First-principles data

Task: estimate the r2SCAN result for the point defect Ni_{i} in ordered Ga0.125Al0.875N (Cm) (an ordered alloy).
Answer: d_NN(Ni–N) at q = +1 1.90 Å, d_NN(Ni–N) at q = 0 1.90 Å, d_NN(Ni–N) at q = -1 1.85 Å and d_NN(Ni–N) at q = -2 1.85 Å